1. BeNb₂Si₃ in Amm2, no. 38: DFT-r2SCAN formation energy per atom -0.42 eV per atom
2. Nb₃B₂ in P4/mbm, no. 127: DFT-r2SCAN formation energy per atom -0.71 eV per atom
3. AuLaBa₂O₆ in C2/m, no. 12: DFT-r2SCAN formation energy per atom -2.26 eV per atom
4. Mo₃P₂Te₂ in R3m, no. 160: r²SCAN+D4 formation energy per atom -0.51 eV per atom
5. YMg(CN2)N in R3m: DFT-r2SCAN formation energy per atom -1.08 eV per atom
6. SrMgCd2O4 in Pmn21: DFT-r2SCAN formation energy per atom -2.02 eV per atom
7. Pt₃SrO₄ in Pm3̄n, no. 223: DFT-r2SCAN formation energy per atom -1.21 eV per atom
8. FeKOS in Cmcm, no. 63: DFT-r2SCAN formation energy per atom -1.45 eV per atom
9. CaGa2O4 in Fd-3m: DFT-r2SCAN formation energy per atom -2.37 eV per atom
10. Pd₂Li₃ in R3̄m, no. 166: rev-vdW-DF2 formation energy per atom -0.38 eV per atom
11. HfB₂O₅ in Pbcn, no. 60: DFT-r2SCAN formation energy per atom -2.99 eV per atom
12. Pt3Ga2 in R-3: DFT-PBEsol formation energy per atom -0.58 eV per atom